Simulation summary

Formula	Symmetry	Functional	Mean distance between the indium site and the 4 closest atoms [angstrom]
Ga3In3P2Sb4	Cm	DFT (r2SCAN)	2.729
In4Ge4Te3S	Pm	r2SCAN+D3(BJ)	2.713